First-principles data

formula  space group  theory  result
Rb2SrZn2O4  C2/m, no. 12  r2SCAN  volume 17 Å³ per atom
SrSn5Te7  Cmcm, no. 63  r2SCAN+rVV10  states at the Fermi level per eV per atom of its element (Sr 4d) 0.18; states at the Fermi level per eV per atom of its element (Sn 5s) 0.30; states at the Fermi level per eV per atom of its element (Sn 5p) 0.13; states at the Fermi level per eV per atom of its element (Te 5s) 0.012; states at the Fermi level per eV per atom of its element (Te 5p) 0.52
RbNa2NpI6  R3  r2SCAN+U  electrons per atom (filled shells, Rb 4p) 6.0; band centre from the valence band top (filled shells, Rb 4p) -10.31 eV; electrons per atom (filled shells, Np 6d) 1.8; electrons per atom (filled shells, Np 5f) 4.2; band centre from the valence band top (filled shells, Np 5f) -0.50 eV; electrons per atom (filled shells, I 5p) 5.5
C24H30B2N2O2  P-1  r2SCAN+rVV10  energy above hull 169 meV/atom; cohesive energy 4.90 eV/atom; density 1.35 g/cm³